Simulation summary

At the DFT (PBEsol) level, CaCu2C2 (Fddd) (on the lattice of CaRu2C2) shows a phonon-limited resistivity at 300 K of 63.4 μΩ cm.

According to DFT (PBEsol), Ga₂STe₂ (Cc) (remark: doubtful) has a static dielectric constant of 13.1.